First-principles data

Fe₃AsO₇ (space group R3m, #160) by CHGNet 0.3.0 (machine-learned potential) -> bulk modulus 90 GPa
InGaO₃ (space group R32, #155) by DFT-LDA (remark: doubtful) -> hole mass (harmonic mean over directions) 2.462 m_e